## Ca2IrAgN (space group P4/mmm)
DFT-HSE06 results
atomic volume: 19.5 Å³ per atom

## Cu2VS4 (space group P-42m)
HSE06+D3(BJ) results
atomic volume: 19.4 Å³ per atom

## ordered Na0.5Li0.5InSe2 (space group I-4)
DFT-PBEsol results
atomic volume: 28.2 Å³ per atom

## ZrTiGe (space group P4/nmm)
DFT-HSE06 results
atomic volume: 18.0 Å³ per atom

## Ba2Nb2O7 (space group C2/m), under uniaxial strain of -3% in the [010] direction
DFT-r2SCAN results
atomic volume: 20.2 Å³ per atom

## Zn3GeAl (space group P63mc)
SG4 results
atomic volume: 15.6 Å³ per atom

## NiGa2O4 (nickel gallate) (space group P-3m1)
rVV10 results
atomic volume: 11.4 Å³ per atom

## AgCuAlGaTe4 (space group I-4)
DFT-PBEsol results
atomic volume: 28.3 Å³ per atom

## TaP2 (tantalum diphosphide) (space group Immm)
DFT-r2SCAN results
atomic volume: 16.1 Å³ per atom

## TaMoRu4Pt2 (space group I4/mmm)
DFT-PBEsol results
atomic volume: 14.3 Å³ per atom

## MnZn4 (space group Im-3m)
DFT-r2SCAN results
remark: not the ground state
atomic volume: 18.8 Å³ per atom

## In5GaSe3S3 (space group P3m1), +0.75% biaxial strain parallel to (0001)
r2SCAN+D3(BJ) results
atomic volume: 27.3 Å³ per atom